Computed values

Calculations on Ni5 Ta1 [P-62m, no. 189] ([0001] axis strained uniaxially by -3%) with GGA-PBEsol yield a lowest optical phonon at the zone centre (negative if imaginary) of 152.6 cm⁻¹.